Calculated properties

Ru2Co2CuAl3 (P2/m)
functional: DFT-PBE
cell volume per atom: 12.6 Å³/atom

CsCl-type cobalt aluminide
functional: DFT-PBE
average electron speed at the Fermi level: 3.081 10⁵ m/s
shear modulus (VRH average): 109.7 GPa
modulus of elasticity (Hill average): 273.5 GPa
C12: 129.6 GPa
C44: 141.0 GPa
aggregate shear-wave velocity V_S: 4.222 km s⁻¹
measured: Young's modulus 294 GPa (B2)

tantala (Ta2O5) (Cm), +4.5% shear strain between [100] and [010]
functional: DFT-HSE06
calculated bandgap energy: 4.56 eV
measured: unstrained Ta2O5 (phase not stated): band gap 3.9 eV

Bi2Al4O9 (Pbam), +2% biaxial strain in the (001) plane
functional: PET-OMAD-S (machine-learned potential)
strain energy E_s: 7.024 meV/atom
mean in-plane stress (negative in compression): 4.314 GPa